Within rev-vdW-DF2, gaseous Sr(C5Me5)2(C4H10O) (C4H10O has SMILES CCOCC) (from the crystal with space group P212121, 4 formula units per primitive cell, an ordered model of a disordered crystal) is found to have a dipole moment μ of 5.59 D, an average length of the Sr–O bonds of 2.598 angstrom and an average length of the Sr–C bonds of 2.809 angstrom.